When PtCo4 [I4/m] is calculated with PET-OMat-S (machine-learned potential), the elastic stiffness constant C44 is 126.8 GPa, the ν_VRH is 0.259, the longitudinal acoustic velocity (polycrystalline average) is 4.678 km s⁻¹, the speed of sound (shear waves, polycrystal) is 2.670 km s⁻¹ and the elastic Debye temperature θD is 386.6 K. We ran MS0 on CuMo8 [I4/mmm] (+1% uniaxial strain along [110]) and found that its DOS within ~0.2 eV of EF is 0.728 states/eV per atom, its energy difference ΔE with respect to the unstrained lattice is 1.000 meV/atom and its tension-positive uniaxial stress is 2.273 GPa.